First-principles data

triclinic Sn2HgBi2 (P-1, triclinic), (001) face, thickness t = 11.5 Å | HSE12 | computed bandgap energy: 0.00 eV
monoclinic In2Se3S2 (Cm, monoclinic) | r²SCAN+D3(BJ) | computed bandgap energy: 1.06 eV
Ta6Co7 (R-3m) | HSE06 | computed bandgap energy: 0.00 eV
monoclinic Hf2TiC2 (C2/m, monoclinic) | r²SCAN+rVV10 | computed bandgap energy: 0.00 eV
rhombohedral BaSrMgPd (R3m, rhombohedral), (11-20) face, thickness t = 11.4 Å | HSE06 | computed bandgap energy: 0.00 eV
rhombohedral CoNi2Al4 (R-3m, rhombohedral) | HISS | computed bandgap energy: 0.00 eV
orthorhombic ordered W0.5Mo0.5S1.5Se0.5 (Pmn21, orthorhombic), two-dimensional (2D) nanosheet, thickness of 3 layers | rVV10 | computed bandgap energy: 0.64 eV
trigonal MgIn6Sn2 (P-3m1, trigonal), (10-10) face, thickness t = 9.0 Å | HSE06 | computed bandgap energy: 0.00 eV
monoclinic Zr5NO2 (C2/c, monoclinic), (110) face, thickness t = 9.8 Å | HSE06 | computed bandgap energy: 0.00 eV
Sr2Ca2Pt2Pd (R3m) | r²SCAN | computed bandgap energy: 0.00 eV
monoclinic Hf2CoNiSi2Ge2 (Pm, monoclinic) | TASK | computed bandgap energy: 0.00 eV
MnVB6 (Cm) | HSE06 | computed bandgap energy: 0.00 eV